compound; system; functional; remark; ²⁹Si a_iso [MHz]; anisotropic ²⁹Si hyperfine constant b (A∥ = a + 2b) [MHz]
Si (silicon); Au_Si-Sn_Si pair, charge +1, spin 1, about C3v symmetry, nucleus: Si with 3 Si at 2.34 to 2.37 Å and 1 Sn at 2.54 Å, 4.24 Å from the atom with the most spin, mean of 3 alike; PBEsol on HSE06 geometries; "the ground state is unsure; the isotropic part lacks core polarization"; -1.95; -1.62